monoclinic Ta2Nb2Pt in Cm was studied in PET-OMat-S (machine-learned potential), where its atomic volume equals 17.6 Å^3/atom.
tetragonal SrLa2AlC in P4/mmm was studied in hybrid DFT (HSE06), where its enthalpy of formation equals -0.05 eV per atom.
Within DFT (r2SCAN), cubic CaSiO3 perovskite in Pm-3m (-1% uniaxial strain along [001]) is found to have a static dielectric constant ε_0 of 19.7. In experiments on unstrained CaSiO3 (wollastonite, P-1), the static permittivity is 6 (at 10 kHz).
Within PET-OMAD-S (machine-learned potential), tetragonal TiZn2Sn in P4/mmm is found to have a VRH shear modulus G of 60.05 GPa, a Hill Young's modulus E_H of 150.5 GPa, a C11 of 182.8 GPa, a C12 of 73.22 GPa, a C13 of 59.68 GPa and a C33 of 166.9 GPa.
Within HSE06+D3(BJ), trigonal GaAlTeS in P3m1 is found to have a calculated band-gap energy of 1.43 eV.
Within DFT (r2SCAN), trigonal In3Al3NP5 in P3m1 (uniaxial [1-100] strain of +0.5%) is found to have an average lateral strain of -0.141 %.
Within AM05, trigonal RbSrRhF6 in P312 is found to have a calculated direct band gap of 1.808 eV.
Within PET-OMAD-S (machine-learned potential), monoclinic Ta6C5 in C2/m is found to have an atomic volume of 11.8 Å^3/atom.
orthorhombic RuAu3 in Cmmm was studied in DFT (r2SCAN), where its enthalpy of formation equals 0.33 eV per atom.
Within DFT-PBEsol, monoclinic Hg4Se2STe in Pm (lattice fixed to that of Cd4Se2STe) is found to have an average distance from each atom to its closest neighbor of 2.595 angstrom and a Hg-site bond length averaged over the 4 nearest neighbours of 2.654 angstrom.
Within PET-OMat-S+D3(BJ) (machine-learned potential), tetragonal Al5As4Sb in I-4m2 (uniaxially strained by +1% along [001], zero transverse strain) is found to have an E(ε) − E(0) of 0.748 meV atom⁻¹ and a stress along the uniaxial loading direction (positive for tension) of 0.996 GPa.
LiZn2ScSe4 in I-42m was studied in MACE-MPA-0 (machine-learned potential), where its enthalpy of formation equals -1.05 eV per atom.